Simulation summary

calcium magnesium silicide (CaMgSi) (Pnma); RPBE; formation energy per atom -0.42 eV per atom